Computed values

HSE run on Ag₄BiSb in F4̄3m, #216, neutral Ag_Sb defect, 48-atom cell, from the pure elements (remark: doubtful: it includes the strain energy of another functional's geometry) finished: formation enthalpy = -0.47 eV
PET-MAD-S 1.6 (machine-learned potential) run on Nb10Ga3Sn3 in P1, neutral Nb vacancy (next to 1 Ga, 2 Nb and 3 Sn), 32-atom cell, from the pure elements finished: formation enthalpy = 1.97 eV
r²SCAN run on Sr₂Mg₃GaSn₄ in P4̄m2, #115, neutral Bᵢ defect, 30-atom cell, from the pure elements finished: formation enthalpy = 2.26 eV
GGA-PBEsol run on Sn₂Si₉C in P3m1, #156, neutral V_Sn defect (next to 4 Si), 36-atom cell, from the pure elements finished: formation enthalpy = 0.93 eV
HSE run on MgHfPtZn in F4̄3m, #216, neutral Hf_Pt defect, 32-atom cell, from the pure elements (remark: doubtful: it includes the strain energy of another functional's geometry) finished: formation enthalpy = 5.25 eV
vdW-DF2 run on ScNiNO in Pmmm, #47, neutral Hᵢ defect, 32-atom cell, from the pure elements (remark: doubtful: it includes the strain energy of another functional's geometry) finished: formation enthalpy = 1.52 eV
DFT-LDA run on dicalcium plumbide in Pnma, #62, neutral V_Ca defect (4-fold site), 24-atom cell, Pb-rich (remark: doubtful: it includes the strain energy of another functional's geometry) finished: formation enthalpy = 0.99 eV
PET-OMat-S (machine-learned potential) run on Ag2Zn7 in P-31m, neutral Ag vacancy, 27-atom cell, Zn-rich finished: formation enthalpy = 0.45 eV
GGA-PBEsol run on Hf₂SnSb₃ in P4̄m2, #115, neutral Cᵢ defect, 24-atom cell, from the pure elements finished: formation enthalpy = 1.66 eV
PET-OMAD-S (machine-learned potential) run on ordered Sc₅Sb₁.₅As₁.₅ in P6̄2m, #189, neutral Sc_Sb defect, 32-atom cell, from the pure elements finished: formation enthalpy = 3.36 eV
r²SCAN run on La₄InCl₅ in C2/m, #12, neutral V_La defect (next to 5 Cl and 1 In), 30-atom cell, from the pure elements finished: formation enthalpy = 1.00 eV
DFT-LDA run on Cs₂ZnSi in Cmcm, #63, neutral Cuᵢ defect, 32-atom cell, from the pure elements (remark: doubtful: it includes the strain energy of another functional's geometry) finished: formation enthalpy = 1.22 eV